Simulation summary

At the DD-RSH-CAM level, Be-site Pt in wurtzite BeO (space group P6<sub>3</sub>mc) shows a nearest-neighbour distance d<sub>NN</sub> of Pt (neighbour: O), charge 0 of 2.03 Å, a magnitude of the Pt displacement from its lattice site for defect charge 0 of 0.17 Å, a nearest-neighbour distance d<sub>NN</sub> of Pt (neighbour: O), charge -1 of 2.07 Å, a magnitude of the Pt displacement from its lattice site for defect charge -1 of 0.08 Å, a nearest-neighbour distance d<sub>NN</sub> of Pt (neighbour: O), charge -2 of 1.98 Å and a magnitude of the Pt displacement from its lattice site for defect charge -2 of 0.48 Å.
At the r²SCAN level, interstitial Pt in ferroelectric LiTaO3 (space group R3c) (remark: the guest may have taken a host atom's site) shows a nearest-neighbour distance d<sub>NN</sub> of Pt (neighbour: O), charge +6 of 1.91 Å, a nearest-neighbour distance d<sub>NN</sub> of Pt (neighbour: O), charge +5 of 1.94 Å, a nearest-neighbour distance d<sub>NN</sub> of Pt (neighbour: O), charge +4 of 2.02 Å and a nearest-neighbour distance d<sub>NN</sub> of Pt (neighbour: O), charge +2 of 2.04 Å.